* splitting of the silicon–hydrogen bond of Si(SiH3)3–H (a cluster mimicking silicon) by HF dissolved in water, 6 further explicit waters, etchant at 1 mol/L, associative path: LC-ωPBE-D3(BJ)/SMD//B3LYP-D4 (remark: this method missed its lab check) Gibbs free energy of activation ΔG‡ at 25 °C for the greatest climb from the reactants or any previously reached minimum 100.2 kJ/mol, common logarithm of the transition-state theory (TST) rate per bond per second in 1 molar etchant at 25 °C -4.8
* oxidation of the Cd–Se bond in the CdSe cluster model Cd(OH)(H2O)2-SeH by Br2 in aqueous solution, 3 further explicit waters, etchant at 1 mol/L, multistep oxidation: ωB97M-V/C-PCM//B3LYP-D4 (remark: this method missed its lab check; rough, as its top isn't a saddle; the metal has fewer neighbors than in many solids, so may react far more easily than its film; the metal may hold too few waters; ωB97M-V's barriers on metals are below measured ones) Gibbs free energy of activation ΔG‡ at 25 °C for the greatest climb from the reactants or any previously reached minimum 9.8 kJ/mol, common logarithm of the transition-state theory (TST) rate per bond per second in 1 molar etchant at 25 °C 11.1
* oxidation of the Si-Si bond of Si(OH)-Si by H2O2 with HCl in water, at a corner of a ten-atom silicon cage capped with H as on a (111) face (cluster model), 3 further explicit waters, etchant at 1 mol/L, its parts already together, multistep oxidation: PBE0-D3(BJ)/SMD//B3LYP-D4 (remark: this method missed its lab check) Gibbs free energy of activation ΔG‡ at 25 °C for the greatest climb from the reactants or any previously reached minimum 102.3 kJ/mol, log10 k (Eyring, per bond, k in s⁻¹, 25 °C, 1 M preassociated etchant) -5.1
* aqueous-phase scission of the silicon–oxygen bond in Si(OSiH3)(OH)2-OSiH3 (a molecular model for SiO2) by the OH⁻ ion, 4 further explicit waters, etchant at 1 mol/L, associative path: ωB97M-V/C-PCM//B3LYP-D4 (remark: this method missed its lab check) Gibbs free energy of activation ΔG‡ at 25 °C for the greatest climb from the reactants or any previously reached minimum 59.8 kJ/mol, common logarithm of the transition-state theory (TST) rate per bond per second in 1 molar etchant at 25 °C 2.3
* the aqueous oxidation of the Si-H bond of SiH(SiH3)(OH)-H (a cluster model of silicon) by peracetic acid, 3 further explicit waters, etchant at 1 mol/L, multistep oxidation: ωB97M-V/SMD//B3LYP-D4 (remark: this method missed its lab check) Gibbs free energy of activation ΔG‡ at 25 °C for the greatest climb from the reactants or any previously reached minimum 98.2 kJ/mol, common logarithm of the transition-state theory (TST) rate per bond per second in 1 molar etchant at 25 °C -4.4, log_10 of the per-bond second-order Eyring rate constant (M⁻¹ s⁻¹) at 25 °C in the dilute limit -4.4
* the aqueous cleavage of the Si-N bond of SiF3-N(SiH3)2 (a cluster model of silicon nitride) by F⁻, 2 further explicit waters, etchant at 1 mol/L, associative path: r2SCAN-D4/SMD//B3LYP-D4 (remark: this method missed its lab check; ωB97M-V's Si-N barriers are far below those from measured etch rates) Gibbs free energy of activation ΔG‡ at 25 °C for the greatest climb from the reactants or any previously reached minimum 39.7 kJ/mol, common logarithm of the transition-state theory (TST) rate per bond per second in 1 molar etchant at 25 °C 5.8
* silicon nitride wet-etch step in which water, aided by NH3, cleaves the Si-N bond of the model cluster Si(NHSiH3)F2-NHSiH3 in aqueous solution, 3 further explicit waters, etchant at 1 mol/L, associative path: PBE0-D3(BJ)/SMD//B3LYP-D4 (remark: this method missed its lab check; ωB97M-V's Si-N barriers are far below those from measured etch rates) Gibbs free energy of activation ΔG‡ at 25 °C for the greatest climb from the reactants or any previously reached minimum 41.7 kJ/mol, common logarithm of the transition-state theory (TST) rate per bond per second in 1 molar etchant at 25 °C 5.5
* the aqueous oxidation of the Ge-Ge bond of Ge(OH)2-Ge on an edge of a ten-atom cage cut from germanium and capped with H, as on a (100) face (a cluster model of germanium) by HO2⁻, 3 further explicit waters, etchant at 1 mol/L, multistep oxidation: PBE0-D3(BJ)/SMD//B3LYP-D4 (remark: this method missed its lab check; ωB97M-V's barriers for Ge and SiGe are far above those from measured etch rates) Gibbs free energy of activation ΔG‡ at 25 °C for the greatest climb from the reactants or any previously reached minimum 56.3 kJ/mol, common logarithm of the transition-state theory (TST) rate per bond per second in 1 molar etchant at 25 °C 2.9
* the aqueous cleavage of the Nb-O bond of NbO(OH)2-ONbO(OH)2 (a cluster model of Nb2O5) by water, 3 further explicit waters, in pure water, hydrolysis: ωB97M-V/SMD//B3LYP-D4 (remark: this method missed its lab check; the metal has fewer neighbors than in many solids, so may react far more easily than its film; the metal may hold too few waters; ωB97M-V's barriers on metals are below measured ones; forms with a further bridge, which can be much lower, were left out) Gibbs free energy of activation ΔG‡ at 25 °C for the greatest climb from the reactants or any previously reached minimum 42.4 kJ/mol, base-10 logarithm of the per-bond Eyring rate (s⁻¹) in neat water at 25 °C 5.4
* aqueous cleavage of the Si-C bond of SiF3-CH2SiH3 (a cluster model of SiC or SiCO) by OH⁻ with N(CH3)4⁺, 3 further explicit waters, etchant at 1 mol/L, its parts already together, associative path: r2SCAN-D4/SMD//B3LYP-D4 (remark: this method missed its lab check) Gibbs free energy of activation ΔG‡ at 25 °C for the greatest climb from the reactants or any previously reached minimum 124.2 kJ/mol, log10 k (Eyring, per bond, k in s⁻¹, 25 °C, 1 M preassociated etchant) -9.0
* the aqueous cleavage of the Y-O bond of Y(OH)F(H2O)-OY(OH)2(H2O) (a cluster model of Y2O3) by HF2⁻, 3 further explicit waters, etchant at 1 mol/L, a path on which the metal first binds the new group: LC-ωPBE-D3(BJ)/SMD//B3LYP-D4 (remark: this method missed its lab check; the metal has fewer neighbors than in many solids, so may react far more easily than its film; the metal may hold too few waters; ωB97M-V's barriers on metals are below measured ones; forms with a further bridge, which can be much lower, were left out) Gibbs free energy of activation ΔG‡ at 25 °C for the greatest climb from the reactants or any previously reached minimum 47.4 kJ/mol, common logarithm of the transition-state theory (TST) rate per bond per second in 1 molar etchant at 25 °C 4.5
* breaking of the Sc-O bond in a cluster model of Sc2O3, Sc(OH)F(H2O)-OSc(OH)2(H2O), on reaction with HCl in the aqueous phase, 3 further explicit waters, etchant at 1 mol/L, its parts already together, a path on which the metal first binds the new group: ωB97M-V/C-PCM//B3LYP-D4 (remark: this method missed its lab check; the metal has fewer neighbors than in many solids, so may react far more easily than its film; the metal may hold too few waters; ωB97M-V's barriers on metals are below measured ones; forms with a further bridge, which can be much lower, were left out) Gibbs free energy of activation ΔG‡ at 25 °C for the greatest climb from the reactants or any previously reached minimum 58.1 kJ/mol, log10 k (Eyring, per bond, k in s⁻¹, 25 °C, 1 M preassociated etchant) 2.6
* aqueous oxidation of the Si-Si bond of Si(OSiH3)(SiH3)(OH)-SiH3 (a cluster model of silicon with oxygen) by peracetic acid, 3 further explicit waters, etchant at 1 mol/L, an alternative to the lowest path found, multistep oxidation: r2SCAN-D4/SMD//B3LYP-D4 (remark: this method missed its lab check) Gibbs free energy of activation ΔG‡ at 25 °C for the greatest climb from the reactants or any previously reached minimum 53.8 kJ/mol
* NH3-promoted hydrolytic Ge-H bond rupture in the GeH2(GeH3)-H germanium cluster in water, 3 further explicit waters, etchant at 1 mol/L, direct path with no adduct: ωB97M-V/C-PCM//B3LYP-D4 (remark: this method missed its lab check; ωB97M-V's barriers for Ge and SiGe are far above those from measured etch rates) Gibbs free energy of activation ΔG‡ at 25 °C for the greatest climb from the reactants or any previously reached minimum 159.4 kJ/mol, common logarithm of the transition-state theory (TST) rate per bond per second in 1 molar etchant at 25 °C -15.1
* breaking of the Si-Ge bond in a cluster model of SiGe, SiF3-Ge(GeH3)3, on reaction with HF in the aqueous phase, 3 further explicit waters, etchant at 1 mol/L, associative path: ωB97M-V/C-PCM//B3LYP-D4 (remark: this method missed its lab check; B3LYP-D4 and ωB97M-V disagree, so the saddle may be misplaced; a lower path may exist; ωB97M-V's barriers for Ge and SiGe are far above those from measured etch rates) Gibbs free energy of activation ΔG‡ at 25 °C for the greatest climb from the reactants or any previously reached minimum 81.1 kJ/mol, common logarithm of the transition-state theory (TST) rate per bond per second in 1 molar etchant at 25 °C -1.4
* Ge–O bond cleavage in Ge(OH)3-OH by F⁻ in aqueous solution, 3 further explicit waters, etchant at 1 mol/L, an alternative to the lowest path found, associative path: ωB97M-V/C-PCM//B3LYP-D4 (remark: this method missed its lab check) Gibbs free energy of activation ΔG‡ at 25 °C for the greatest climb from the reactants or any previously reached minimum 67.9 kJ/mol